DFT results

Within PBEsol, the Ti-Cu compound Ti₃Cu (Fm-3m) (remark: without LO-TO splitting) is found to have a top zone-centre optical mode of 207 cm^-1.
Within PBEsol, CaIrGaMg (R3m) is found to have a N(E) within ~0.2 eV of E_F of 0.634 states/eV per atom, an average v_F of 4.214 10⁵ m/s, an isotropic shear modulus μ (Hill approximation) of 20.16 GPa, a Hill Young's modulus E_H of 53.95 GPa, a stiffness matrix element C11 of 112.6 GPa and a stiffness matrix element C12 of 69.77 GPa.
Within PET-OMat-S (machine-learned potential), CsLiI2 (P4/nmm) (+3% uniaxial strain along [001]) is found to have a V/N of 44.4 Å3/atom.
KAlSeTe (I2₁2₁2₁) (lattice parameters set to AgAlSeTe values) was studied in HSE06, where its calculated minimum direct energy gap equals 3.107 eV.
AlB2PAs2 (Imm2) (+3.6% uniaxial strain along [010]) was studied in r²SCAN, where its maximum first-shell bond length around aluminum equals 2.466 angstrom and its average lateral strain equals -0.666 %.
Within PBEsol+DMFT, BaTiMnAs₂O (Pmmm) is found to have a calculated E_gap of 0.00 eV.
the Nb-Ru-Al compound NbRuAl (P-6m2) was studied in PET-OMAD-S (machine-learned potential), where its stiffness matrix element C11 equals 285.5 GPa, its stiffness matrix element C12 equals 196.5 GPa, its stiffness matrix element C13 equals 115.0 GPa, its stiffness matrix element C33 equals 291.4 GPa and its stiffness matrix element C44 equals -3.19 GPa.
Within r²SCAN, BeMg₃S₄ (beryllium magnesium sulfide) (P-43m) is found to have a static dielectric constant κ of 6.9.
AgCuAl₂S₂Te₂ (C2) was studied in HISS, where its calculated E_gap equals 2.33 eV.
Within HSE06, the Mn-In-Cd compound MnInCd (Pmmm) is found to have a net magnetization of 0.00 Bohr magnetons per atom.
Ga3AlP2N2 (Amm2) was studied in HSE06, where its calculated minimum direct energy gap equals 0.427 eV.
Within PBEsol, the Ru-Cu compound Ru₇Cu (Fm-3m) is found to have a ρ(300 K) of 24.0 micro-ohm cm.